Formula & Symmetry & System & Functional & Result \\
\hline
ZnNiPt$_{2}$O$_{4}$ & F222 & - & r2SCAN+U & atomic volume 12.1 Å³ per atom \\
LaInTe & P4/nmm & (103) surface & r2SCAN+rVV10 & work function Φ 3.73 eV \\
Hg2VO3 & C2/m & carriers: holes & HSE & m$_{h}$* in the lightest direction (HSE06) 0.18 m₀; HSE06 hole effective mass along the heaviest direction 17.34 m₀; assured DOS mass m$_{d}$* for holes from HSE06 1.54 m₀; valence band complexity factor N$_{v}$*K* from HSE06 6.9; assured hole complexity factor calculated with the HSE06 hybrid functional 6.9; min[E$_{VB1}$(k) − E$_{VB2}$(k)] for the top two valence bands near the VBM (HSE06) 1.44 eV \\
Pa$_{2}$BeB$_{10}$ & P4/mmm & - & r²SCAN & magnetization M 0.00 μB/atom \\
ZrGeO4 & I41/a & - & HSE & formation energy -2.66 eV atom⁻¹ \\
Ta$_{4}$SiAs$_{3}$ & Pmm2 & - & Meep, on r2SCAN & photomask dense-line image contrast 95.2 %; best focus (BF) difference between two pitches on the photomask 5.4 nm \\
LuScNi$_{4}$B$_{4}$C$_{2}$ & P4/mmm & spin-orbit: if heavy & Eliashberg theory (on r2SCAN's linear response, with PBEsol's spin-orbit correction) & ξ$_{clean}$ (r²SCAN, incl. spin-orbit coupling correction, if any) 11 nm; spread of the SC gap Δ(k) over the FS (r2SCAN, incl. any SOC correction) 71 %; r2SCAN λ⟨ω²⟩ with spin-orbit correction where applied 1528 meV² \\
Sc$_{4}$O$_{3}$N & R-3m & non-spin-polarized & r²SCAN & formation energy -2.93 eV atom⁻¹ \\